Computed values

With r2SCAN, we obtain for BaCaMg (I4/mmm) a K0 of 16 GPa.
Calculations on NbSb6O12 (#148) with r2SCAN yield a K0 of 30 GPa.
With r2SCAN+D4, we obtain for GeAs4Se4 (#164) a K0 of 38 GPa.
Calculations on InRuLa3 (#194) with r2SCAN yield a K0 of 43 GPa.
Calculations on perovskite VSmO3 with r2SCAN+U yield a K0 of 198 GPa.
With r2SCAN+rVV10, we obtain for B2AsP (#122) a K0 of 158 GPa.
Calculations on InCa4Ge4 (#15) with r2SCAN yield a K0 of 51 GPa.
With r2SCAN, we obtain for Be17Ca12O29 (#216) a K0 of 113 GPa.
With r2SCAN, we obtain for Nb4Ru (C2/m) a K0 of 202 GPa.
Calculations on In5CuSe8 (#111) with r2SCAN yield a K0 of 33 GPa.
Calculations on Pt2LaCaP2 (#187) with r2SCAN yield a K0 of 107 GPa.
With r2SCAN, we obtain for PbTh2C (#166) a K0 of 88 GPa.
Calculations on VNa3OS3 (#62) with r2SCAN+rVV10 yield a K0 of 32 GPa.
Calculations on MnCa4O5 (#12) with r2SCAN+U yield a K0 of 123 GPa.
With r2SCAN, we obtain for double perovskite ScSr2SbO6 (#14) a K0 of 159 GPa.
With r2SCAN, we obtain for NbTa3C (#12) a K0 of 218 GPa.
Calculations on Fe15O16 (#1) with r2SCAN+U yield a K0 of 152 GPa.
Calculations on corundum-type Rh2O3 with PBEsol yield a K0 of 256 GPa.
Calculations on Al2GaNa4Si3O12Br (#9) with r2SCAN yield a K0 of 60 GPa.
With r2SCAN, we obtain for Au5Pd6Ge (#71) a K0 of 160 GPa.
With r2SCAN, we obtain for SnTi3Y4O14 (#166) a K0 of 198 GPa.
Calculations on CaScTl (P63/mmc) with r2SCAN yield a K0 of 49 GPa.
Calculations on Ga6Mn5 (#12) with r2SCAN yield a K0 of 82 GPa.
With r2SCAN, we obtain for Al3PtPd3Si (#146) a K0 of 180 GPa.